First-principles data

Co6PdNi [Pmm2] by PBEsol+DMFT => largest lasting moment of a d shell in the paramagnet 0.891 μB, largest instantaneous moment of a d shell 1.650 μB, mass enhancement of the quasiparticles 2.278
Sc5Ni4Ga [P4/mmm] by PBEsol+DMFT => largest lasting moment of a d shell in the paramagnet 0.066 μB, largest instantaneous moment of a d shell 1.018 μB, mass enhancement of the quasiparticles 1.145
MgV2O4 [I4_1/amd], P = 2.5 GPa by PBEsol+DMFT => largest lasting moment of a d shell in the paramagnet 1.909 μB, largest instantaneous moment of a d shell 2.137 μB
RuNi5 [Amm2], under biaxial strain of +2.4% in the (010) plane by PBEsol+DMFT => largest lasting moment of a d shell in the paramagnet 0.385 μB, largest instantaneous moment of a d shell 1.575 μB, mass enhancement of the quasiparticles 2.022
Zr3Co2Cu3 [P-62m], -2.25% uniaxial strain along [0001] by PBEsol+DMFT => largest lasting moment of a d shell in the paramagnet 0.133 μB, largest instantaneous moment of a d shell 1.411 μB, mass enhancement of the quasiparticles 1.112
Mn2Ru4SiGe [P4/mmm], lattice parameters set to Mn2Co4SiGe values by PBEsol+DMFT => largest lasting moment of a d shell in the paramagnet 2.943 μB, largest instantaneous moment of a d shell 3.221 μB
V5Co6Si [Cmmm] by PBEsol+DMFT => largest lasting moment of a d shell in the paramagnet 0.716 μB, largest instantaneous moment of a d shell 1.983 μB, mass enhancement of the quasiparticles 2.027
PbCrF4 [C2/m] by PBEsol+DMFT => largest lasting moment of a d shell in the paramagnet 3.927 μB, largest instantaneous moment of a d shell 3.956 μB
CoVO4 [P2/c] by PBEsol+DMFT => largest lasting moment of a d shell in the paramagnet 0.083 μB, largest instantaneous moment of a d shell 1.388 μB
TiCrAl6 [P4/mmm] by PBEsol+DMFT => largest lasting moment of a d shell in the paramagnet 1.596 μB, largest instantaneous moment of a d shell 2.452 μB, mass enhancement of the quasiparticles 3.520
SrRuFeO6 [P-31c], -3% biaxial strain in the (0001) plane by PBEsol+DMFT => largest lasting moment of a d shell in the paramagnet 2.841 μB, largest instantaneous moment of a d shell 3.090 μB
TaCo4Ge5 [P4/mmm] by PBEsol+DMFT => largest lasting moment of a d shell in the paramagnet 0.351 μB, largest instantaneous moment of a d shell 1.374 μB, mass enhancement of the quasiparticles 1.472
Sc2PtPdGa2 [P-6m2], lattice parameters set to Ti2PtPdGa2 values by PBEsol+DMFT => largest lasting moment of a d shell in the paramagnet 0.000 μB, largest instantaneous moment of a d shell 0.779 μB, mass enhancement of the quasiparticles 1.003
V2WSi6 [C222] by PBEsol+DMFT => largest lasting moment of a d shell in the paramagnet 0.234 μB, largest instantaneous moment of a d shell 1.831 μB, mass enhancement of the quasiparticles 1.190
Sr2LaFe3O9 [P-3m1] by PBEsol+DMFT => largest lasting moment of a d shell in the paramagnet 3.985 μB, largest instantaneous moment of a d shell 4.112 μB
NbMo3S7Se [P3m1] by PBEsol+DMFT => largest lasting moment of a d shell in the paramagnet 0.212 μB, largest instantaneous moment of a d shell 1.742 μB, mass enhancement of the quasiparticles 1.132
Sb4MnSe8 [R-3m], +1.6% biaxial strain in the (0001) plane by PBEsol+DMFT => largest lasting moment of a d shell in the paramagnet 4.093 μB, largest instantaneous moment of a d shell 4.179 μB
Sr2CuO3 [Immm], +1.5% biaxial strain in the (100) plane by PBEsol+DMFT => largest lasting moment of a d shell in the paramagnet 0.145 μB, largest instantaneous moment of a d shell 0.758 μB, mass enhancement of the quasiparticles 1.617
Mo4ZrS10 [P-3m1] by PBEsol+DMFT => largest lasting moment of a d shell in the paramagnet 0.084 μB, largest instantaneous moment of a d shell 1.794 μB, mass enhancement of the quasiparticles 1.097
RbRuS2 [C2/c], at 6 GPa by PBEsol+DMFT => largest lasting moment of a d shell in the paramagnet 0.216 μB, largest instantaneous moment of a d shell 1.595 μB, mass enhancement of the quasiparticles 1.160
Rh3Al4 [R-3m] by PBEsol+DMFT => largest lasting moment of a d shell in the paramagnet 0.041 μB, largest instantaneous moment of a d shell 1.117 μB, mass enhancement of the quasiparticles 1.050
SiPd2 [I4/mmm], sheared by +3.38% between the [100] and [001] axes by PBEsol+DMFT => largest lasting moment of a d shell in the paramagnet 0.000 μB, largest instantaneous moment of a d shell 0.716 μB, mass enhancement of the quasiparticles 1.020
MnRu3Co [I4mm] by PBEsol+DMFT (remark: not the ground state) => largest lasting moment of a d shell in the paramagnet 3.188 μB, largest instantaneous moment of a d shell 3.462 μB
Co2Ag2Ir3 [Cm], under biaxial strain of +0.8% in the (001) plane by PBEsol+DMFT => largest lasting moment of a d shell in the paramagnet 1.008 μB, largest instantaneous moment of a d shell 1.688 μB, mass enhancement of the quasiparticles 1.866